We ran SevenNet-0 (machine-learned potential) on NaRuF6 (P312) and found that its C44 is 10.08 GPa, its polycrystalline Poisson's ratio ν (Hill average) is 0.281, its longitudinal acoustic velocity (polycrystalline average) is 2.678 km s⁻¹, its polycrystalline transverse sound velocity is 1.479 km s⁻¹ and its Debye temperature Θ_D from the average sound velocity is 196.2 K.

When Ge6MoWCo4 (I4/mmm) is calculated with DFT-r2SCAN, the ΔH_f is 0.26 eV atom⁻¹.